First-principles data

Calculations on a Si atom (bonded to O and 3 C) of intact adsorbed SiMe3(OH) on Ru(0001) slab with an ordered (2×2) overlayer of O adatoms in threefold hcp positions (¼ monolayer) (adsorbed at an areal density of 0.99/nm²) with r2SCAN on r2SCAN+rVV10 geometries yield a Bader charge of Si (ground state) of 2.88 e.